Computed values

Compound  Space group  System  observed  Functional  Remark  Result
calcium mercury oxide (CaHgO<sub>2</sub>)  P6<sub>3</sub>/mmc  -  -  MACE-MPA-0 (machine-learned potential)  -  bulk modulus K 65 GPa
intermetallic CaPdCuGa  R3m  neutral Pd-on-Ca antisite, cell size N<sub>atoms</sub> = 32  -  HSE06  -  near-Fermi-level density of states (DOS, window half-width ≈ 0.4 eV) 0.337 states/eV per atom
iron cobalt boride (FeCo<sub>2</sub>B)  Pna2<sub>1</sub>  -  -  PBEsol  -  magnetic moment 1.03 μB/atom
iron phosphide (Fe<sub>2</sub>P)  Pnma  -  Fe2P (hexagonal, P-62m): saturation moment per atom 0.98 μB  PBEsol  -  magnetic moment 0.50 μB/atom
intermetallic CaCu<sub>2</sub>Al  R-3m  neutral H interstitial defect, cell size N<sub>atoms</sub> = 32  -  PBEsol  -  near-Fermi-level density of states (DOS, window half-width ≈ 0.4 eV) 0.426 states/eV per atom
ScNbO4  C2/c  (010) surface, 5.2 Å film  -  r2SCAN+D3(BJ)-ATM  doubtful: the cells may differ in a second way, such as a distortion that only some of them made, so their differences needn't come from the stated change  surface energy γ 1.25 J m-2
Ti<sub>3</sub>Nb<sub>3</sub>Ge<sub>2</sub>Si  P-62m  (10-10) face, film thickness 17.7 Å  -  HSE06  -  computed bandgap 0.00 eV
InSeO3F  P-1  (100) face, thickness t = 8.2 Å  -  SevenNet-0 (machine-learned potential)  -  surface energy γ 0.29 J m-2
intermetallic CaZn<sub>2</sub>Bi<sub>2</sub>  P-3m1  -  -  PBEsol+D3(BJ)  -  computed bandgap 0.00 eV
MgScAu2  Fm-3m  (110) surface, 11.7 Å film  -  HSE12s  doubtful  near-Fermi-level density of states (DOS, window half-width ≈ 0.2 eV) 0.452 states/eV per atom
Sc7Ge2Te2  Imm2  (010) surface, 13.7 Å film  -  PBEsol  -  surface energy γ 1.55 J m-2
Heusler TiPd<sub>2</sub>Al  Fm-3m  (110) face, film thickness 15.3 Å  -  HISS  doubtful: it includes the strain energy of another functional's geometry  surface energy γ 1.59 J m-2
BaPbTiSnO<sub>6</sub>  Pmmm  -  -  GAM  -  bulk modulus K 144 GPa
ordered Ba<sub>0.5</sub>Ca<sub>0.5</sub>F  R-3m  -  -  r²SCAN  -  average volume per atom 26.3 Å^3/atom
barium calcium yttrium telluride (Ba<sub>2</sub>CaYTe<sub>4</sub>)  P2/m  La-on-Y substitution, 1 out of 4  -  r2SCAN+rVV10  doubtful: it includes the strain energy of another functional's geometry  ΔE<sub>sub</sub> -0.44 eV
cesium gold cadmium oxide (Cs<sub>2</sub>AuCdO)  P-1  neutral missing Cs atom (3-fold site), cell size N<sub>atoms</sub> = 30  -  HSE06  -  near-Fermi-level density of states (DOS, window half-width ≈ 0.4 eV) 0.119 states/eV per atom